Q: What does PBEsol+SOC give for Mn2FeNi9 (P-3m1)?
A: The mean density of states in a window of roughly ±0.4 eV centred on E_F is 0.968 states/eV per atom, the largest atomic spin magnetic moment is 3.246 μB and the largest single-atom μ_orb (magnitude) is 0.052 μB.

Q: What does DFT-PBEsol give for KLaAg2I6 (R3)?
A: The E_form is -1.11 eV/atom.